| Compound | Space group | Case | Theory | Theoretical bandgap energy [eV] | measured |
|---|---|---|---|---|---|
| LaCo2As2 | I4/mmm | -1.5% equibiaxial strain in (001) | GGA-PBEsol | 0.00 | - |
| 2H-Si0.5Ge0.5 | - | - | optB88-vdW | 0.42 | Si0.5Ge0.5 (alloy, amorphous): optical gap 1.43 eV (film, hydrogenated a-Si,Ge:H, about 50 at.% Ge, magnetron sputtered, Tauc plot) |
| Cs2Ni3P2I2 | Fmm2 | -1% equibiaxial strain in (100) | GGA-PBEsol | 1.24 | - |
| HfTi2N3 | C2/m | Immm order | RPBE | 0.00 | - |
| Ag2PbSnTe4 | I-4 | -0.8% equibiaxial strain in (001) | r²SCAN | 0.19 | - |
| CuAl2SiO6 | P-3m1 | - | PBE+D3(BJ) | 0.00 | - |
| Re4S4SeTe3 | Pm | - | PBE+D3(BJ) | 0.00 | - |
| Mo3ReS4Se4 | Pm | - | TPSS | 0.00 | - |